Calculations on the (112̄0) face of SrGaSi (P6̄m2) (16.6 Å film) with HSE12s (remark: doubtful: it includes the strain energy of another functional's geometry) yield a surface energy of 0.80 J/m².

With PET-OMAD-S (machine-learned potential), we obtain for the (010) face of PtAu₄Ag (Cmc2₁) (14.8 Å film) a surface energy of 1.08 J/m².

Calculations on V_{Au}⁰ in Rb₄AuICl₂ (P2/m) (32-atom cell) with r2SCAN+D3(BJ)-ATM yield a net spin moment of the cell of 1 μB and a largest spin moment on one atom of 0.017 μB.

Calculations on Hg substituting for Al in GaAlSb2 (I-42d) (1 in 10) with r²SCAN yield a lattice constant a of 6.172 Å, a lattice constant c of 12.32 Å, a mean distance from the doped site to its 4 nearest neighbours of 2.767 Å and a change in volume per atom of 0.620 %.

With r²SCAN, we obtain for the (100) face of TiPtSi₂ (Pmn2₁) (10.0 Å film) a work function of 4.37 eV.

With r²SCAN, we obtain for YbAg₂Si₂ (I4/mmm) a lattice constant a of 4.168 Å, a lattice constant c of 10.66 Å, a density of 7.981 g/cm³, a mean distance to the nearest neighbour of 2.574 Å and a shortest distance between two atoms of 2.271 Å.

With TPSS, we obtain for Liᵢ⁰ in ordered Sn₀.₀₆₂₅Ge₀.₉₃₇₅ (Cm) (48-atom cell, Sn-rich) (remark: doubtful: it includes the strain energy of another functional's geometry) a formation energy of 0.16 eV.

Calculations on the (110) face of Rb₂TeO₂F₄ (C2/m) (20.7 Å film) with GGA-PBEsol yield a surface energy of 0.17 J/m².

Calculations on Mn_{Ir}⁰ in VMnIrNi (Pmmm) (32-atom cell) with r2SCAN+rVV10 (remark: doubtful) yield a density of states within about 0.4 eV of the Fermi level of 0.767 states/eV per atom, a spin polarisation near the Fermi level of -37.01 %, a net spin moment of the cell of 21.75 μB and a largest spin moment on one atom of 3.447 μB.

With HSE, we obtain for Ca₄Ir (I4₁/amd) a density of states within about 0.4 eV of the Fermi level of 0.468 states/eV per atom.

With GGA-PBEsol, we obtain for substitutional vanadium on the Hf site in Hf₂Zr₃CrN₆ (P3̄m1) (1 in 6) (remark: doubtful: two programs disagree under PBEsol) a substitution energy of 1.95 eV.

Calculations on Pt₂PdNi₆ (P4₂/mnm) with r²SCAN yield a net magnetic moment of 0.65 μB per atom.

With r²SCAN, we obtain for Sr₂PdCuAs₂ (P6̄m2) a lattice constant a of 4.262 Å and a lattice constant c of 8.801 Å.

Calculations on Ti₄C (R3̄m) with GGA-PBEsol yield a theoretical band gap of 0.00 eV.

With HISS+SOC, we obtain for a nanosheet of BiSF (Pnma) (1 layer) a theoretical smallest direct gap of 2.551 eV and a hole mass (harmonic mean over directions) of 3.639 m_e.

With GGA-PBEsol, we obtain for V substituting for Zr in ZrO2 (Pca21) (1 in 16) a net spin moment of the cell of 1 μB and a largest spin moment on one atom of 0.777 μB.

Calculations on Oᵢ⁰ in MgNiO₃ (R3̄) (40-atom cell) with r²SCAN yield a largest shift of a host atom of 0.755 Å.

With OFR2, we obtain for AgRa₂ReS₆ (Fm3̄m) a density of states within about 0.4 eV of the Fermi level of 0.767 states/eV per atom.

With HISS, we obtain for PH₄Br (P4/nmm) a mean electron effective mass of 0.45 electron masses.

Calculations on Sb_{Se} (site 1 of 8) in a sheet of Hf₃Ti₂Se₈Te₂ (1 in 16) with LDA (remark: doubtful: it includes the strain energy of another functional's geometry) yield a substitution energy of 2.03 eV.

With r²SCAN, we obtain for the (001) face of BaMgS₂ (Pnma) (13.8 Å film) (remark: doubtful: the cell's symmetry or starting geometry may have kept it from a lower structure) a surface energy of 0.66 J/m².

With BEEF-vdW, we obtain for RhPt₂CuAl₈ (P422) a density of states within about 0.4 eV of the Fermi level of 0.411 states/eV per atom.

With r²SCAN, we obtain for Nb_{Sn} in CoSn₂ (I4/mcm) (6.25% Nb) a lattice constant a of 6.276 Å, a lattice constant c of 5.429 Å, a mean distance from the doped site to its 15 nearest neighbours of 3.095 Å and a change in volume per atom of -1.090 %.

Calculations on V_{Nb}⁰ (site 1 of 2) in Ta₃Nb₂TiC₆ (P1) (24-atom cell, from the pure elements) with HSE (remark: doubtful: it includes the strain energy of another functional's geometry) yield a formation energy of 5.46 eV.